DFT results

Formula & Space group & Case & Method & Remark & Result \\
\hline
Pb$_3$Sn$_2$SSe$_4$ & R3m, #160 & -4.5% (0001) biaxial strain, out-of-plane dimension fixed & DFT (PBEsol) & - & E$_{strain}$ 46.34 meV atom⁻¹; mean biaxial stress (tension positive) -6.655 GPa \\
AuCu2Al & P4/mmm & - & hybrid DFT (HSE06) & - & near-Fermi-level density of states (DOS, window half-width ≈ 0.2 eV) 0.236 states/eV per atom; Fermi-surface average of v$_F$ 13.64 10⁵ m/s \\
CaMgPH & P63mc & - & DFT (PBEsol) & - & ΔE$_f$ -0.80 eV per atom \\
Sc5Ag4Zn & P4/mmm & -3% uniaxial strain along [110] & hybrid DFT (HSE06) & - & calculated energy gap 0.00 eV \\
AgNi3Al4 & P4/mmm & - & rev-vdW-DF2 & - & ΔE$_f$ -0.49 eV per atom \\
Ti$_2$Co$_5$NiAl$_4$ & I4/mmm, #139 & +1.5% [001] uniaxial strain, lateral dimensions fixed & BLYP & - & calculated energy gap 0.00 eV \\
Na2CAs2 & I4/mmm & - & PET-MAD-S 1.6 (machine-learned potential) & - & ΔE$_f$ 0.14 eV per atom \\
Ru2NiAl2 & I4mm & -2.4% uniaxial strain along [001] & DFT (r2SCAN) & - & volume per atom 12.7 Å³ per atom \\
H$_4$Hg$_2$As$_2$BrCl & Pmm2, #25 & - & r²SCAN+D3(BJ) & - & density 5.302 g/cm^3; ⟨d$_{NN}$⟩ 1.909 Å; length of lattice vector a 4.512 Å; unit-cell parameter b 7.661 Å; cell parameter along the c axis 6.075 Å; average of the 2 shortest interatomic distances from the As site 1.505 Å \\
Ti$_4$InSn & P-6m2, #187 & - & DFT (r2SCAN) & - & volume per atom 18.3 Å³ per atom \\
thiourea phase I (CH$_4$N$_2$S) & - & - & HSE06+D3 & - & calculated direct gap E$_g$,dir 4.610 eV \\
Rh$_3$GaC & Pm-3m, #221 & - & DFT (r2SCAN) & - & ΔE$_f$ -0.15 eV per atom \\
BaAgSn$_6$ & P4/mmm, #123 & - & MS2 & doubtful: it includes the strain energy of another functional's geometry & ΔE$_f$ -0.23 eV per atom \\
2H-CuAlO$_2$ & - & +1% isotropic strain within the (10-10) plane & r²SCAN+D4 & - & electron effective mass m* 0.69 m_e \\
Sn$_2$SeTe & Pmn2$_1$, #31 & +2.4% [100] uniaxial strain, lateral dimensions fixed & GW (G0W0@HSE06) & - & calculated energy gap 1.07 eV \\
SrPtSbAs & Cm, #8 & - & DFT (r2SCAN) & doubtful: it includes the strain energy of another functional's geometry & ΔE$_f$ -0.86 eV per atom \\
HfNI & P4/nmm & - & rev-vdW-DF2 & - & ΔE$_f$ -1.61 eV per atom \\
Sr$_2$IrPt$_3$In$_4$ & P-4m2, #115 & at 3 GPa & DFT (PBEsol) & - & calculated energy gap 0.00 eV \\
Sc4PSeS2 & P2/m & +2% biaxial strain in the (100) plane, other dimensions held & DFT (r2SCAN) & - & near-Fermi-level density of states (DOS, window half-width ≈ 0.2 eV) 0.458 states/eV per atom; E$_{strain}$ 9.658 meV atom⁻¹; mean biaxial stress (tension positive) 4.127 GPa \\
RaPdCl$_6$ & R-3m, #166 & - & r²SCAN+rVV10 & - & ΔE$_f$ -1.48 eV per atom \\
Co$_3$Al$_4$ & I4/mmm, #139 & - & DFT (r2SCAN) & - & S-wave velocity of the polycrystalline material 4.211 km s⁻¹; Debye temperature from elastic constants 597.8 K \\
beta-Mg$_2$SiO$_4$ & - & +2.4% isotropic strain within the (001) plane & rigid-ion Morse (force field) & - & E$_{strain}$ 10.17 meV atom⁻¹; mean biaxial stress (tension positive) 6.554 GPa \\
Pt$_7$Pd$_2$ & P-31m, #162 & - & EAM (force field) & - & volume per atom 14.9 Å³ per atom \\
MgZr$_3$N & Pm-3m, #221 & - & MACE-MPA-0 (machine-learned potential) & - & Voigt–Reuss–Hill shear modulus 63.97 GPa; Hill-averaged Young's modulus 163.6 GPa; elastic constant C$_{11}$ 205.4 GPa; elastic constant C$_{12}$ 81.91 GPa; elastic constant C$_{44}$ 65.50 GPa; Hill-averaged Poisson ratio 0.279 \\